With PET-OMAD-S (machine-learned potential), we obtain for orthorhombic Pb6C5Ge (Pmm2, No. 25) a compression modulus of 79 GPa.

With PBEsol, we obtain for fluorite-type CoSi2 (Fm-3m, No. 225) (under biaxial strain of +0.75% in the (001) plane) (remark: doubtful) an average in-plane stress (tensile positive) of 1.655 GPa.

Calculations on Ba4AlFeNb2O12 (Amm2) (+4.5% uniaxial strain along [010]) with CHGNet 0.3.0 (machine-learned potential) yield a strain energy of 14.16 meV atom⁻¹ and a σ_uniaxial (tensile > 0) of 7.351 GPa.

With PBEsol, we obtain for orthorhombic ZnNa2SiO4 (C2221, No. 20) (remark: doubtful) a harmonic mean of the directional hole effective masses of 3.735 m₀.

With MACE-MPA-0 (machine-learned potential), we obtain for In3Ga2N4As (R3m) a lowest optical phonon frequency at Γ (imaginary shown as negative) of 45.62 cm⁻¹.

Calculations on Hf6Mn16GeSi6 (R3m) with PBE yield an atomic volume of 13.5 Å^3/atom.

Calculations on hexagonal AlAg (P-6m2, No. 187) (under biaxial strain of -2% in the (0001) plane) with TPSS (remark: doubtful) yield a strain energy of 6.361 meV atom⁻¹.

With PW91, we obtain for NaCl-type ErAs a D(E) averaged from about 0.2 eV below to about 0.2 eV above E_F of 5.235 states/eV per atom, an average v_F of 0.592 10⁵ m/s, a degree of spin polarisation around E_F of -95.12 % and a maximum spin magnetic moment on a single atom of 2.678 μB.